DFT results

DFT (r2SCAN) run on BaSb4O6 (space group P4/mmm, No. 123) (remark: doubtful) finished: spectral reflectance at 589 nm = 28.53 %, index of refraction at 589 nm = 2.624, extinction coefficient κ (λ = 589 nm) = 1.246
DFT-LDA run on Nb5Mo3 (space group P4/mmm, No. 123) finished: spectral reflectance at 589 nm = 61.19 %, index of refraction at 589 nm = 3.671, extinction coefficient κ (λ = 589 nm) = 4.002, index of refraction at 193 nm = 0.953, extinction coefficient κ (λ = 193 nm) = 3.126